At the r²SCAN level, Hf6CO2 [P-31m] shows a mean atomic volume of 15.6 A^3/atom.
At the PET-OMat-S (machine-learned potential) level, Cd2InPN4 [Pmn21] shows a mean atomic volume of 13.9 A^3/atom.